Simulation summary

OH-terminated α-cristobalite SiO$_{2}$(101) with 4.9 single Si-OH groups per nm², band of the bend of OH bonded to Hf and Zr (mixed with the Zr-O stretch of OH bonded to Hf and Zr; torsion of OH bonded to Si; the 2nd highest in wavenumber of 3 such; one mode per cell) at the reacting site after the step Zr-O-H* + HfCl4 → Zr-O-HfCl3* + HCl (earlier: ZrCl4 binds at O-H and loses Cl as HCl, then H2O replaces the grafted group's Cl with OH, releasing HCl (three times)), supercell cross-section 1.6 nm² by r²SCAN+rVV10 (remark: not checked against measurements; the product may have lower forms; less sure, as it couples to atoms that were held) => I$_{IR}$ per cell (E ⊥ surface) 2.9 km/mol
β-Si3N4(0001) with 6.0 NH2 and 6.0 NH per nm², band of the antisymmetric Si-Cl stretch of Cl bonded to Si (mixed with the symmetric Si-N stretch of NH bonded to two Si; 2 modes per cell) at the reacting site after the step N-H* + SiCl4 → N-SiCl3* + HCl, 1.5 nm² cell by PBEsol (remark: not checked against measurements; the product may have lower forms; less sure, as it couples to atoms that were held; rough, from few k-points) => sum of the two in-plane components of the infrared intensity per cell 290 km/mol
adsorbate-free Si(100) with tilted dimers in a p(2×2) arrangement, band of the umbrella of CH3 bonded to Si (3 modes per cell) at the reacting site after the step SiMe3(NMe2) → SiMe3* + NMe2*, supercell cross-section 1.2 nm² by rev-vdW-DF2 (remark: not checked against measurements; the product may have lower forms) => I$_{IR}$ per cell (E ⊥ surface) 5.5 km/mol
bare Ru(0001), band of the bend of CH bonded to two C and Ru (the 7th highest in wavenumber of 7 such; 6 modes per cell) at the reacting site after the step RuCp2 → Ru(C5H5)* + C5H5*, 1.0 nm² cell by PBEsol (remark: not checked against measurements; the product may have lower forms) => I$_{IR}$ per cell (E ⊥ surface) 41 km/mol
clean Ir(111), band of the symmetric Mo-O stretch of O bonded to Ir and Mo (one mode per cell) at the reacting site after the step MoO2Cl2 → MoO2Cl* + Cl*, supercell cross-section 1.0 nm² by rev-vdW-DF2 (remark: not checked against measurements; the product may have lower forms) => I$_{IR}$ per cell (E ⊥ surface) 0.8 km/mol
clean Mo(110), band of the bend of CH bonded to two C and Mo (mixed with the C-C stretch of CH bonded to two C and Mo; bend of CH bonded to two C and two Mo; the higher in wavenumber of 2 such; one mode per cell) at the reacting site before the step C5H5* → C5H4* + H* (earlier: Cp is adsorbed alone), supercell cross-section 1.1 nm² by rev-vdW-DF2 (remark: not checked against measurements) => I$_{IR}$ per cell (E ⊥ surface) 0.0 km/mol
hydroxylated monoclinic HfO2(001), with 7.6 bridging OH per nm², band of the O-H stretch of weakly hydrogen-bonded OH bonded to two Hf (one mode per cell) at the reacting site after the step O-H* + MoO2Cl2 → O-MoO2Cl* + HCl, 1.1 nm² cell by PBEsol (remark: not checked against measurements; the product may have lower forms; rough, from few k-points) => sum of the two in-plane components of the infrared intensity per cell 290 km/mol
hydroxylated α-Al$_{2}$O$_{3}$(0001) (15.3 bridging OH/nm²), band of the torsion of OH bonded to Mo (mixed with the bend of OH bonded to two Al; antisymmetric Al-O stretch of OH bonded to two Al; one mode per cell) at the reacting site after the step O-MoF5* + H2O → O-MoF4(OH)* + HF (earlier: MoF6 binds at O-H and loses F as HF), supercell cross-section 1.4 nm² by rev-vdW-DF2 (remark: not checked against measurements; the product may have lower forms; less sure, as it couples to atoms that were held) => I$_{IR}$ per cell (E ⊥ surface) 2.1 km/mol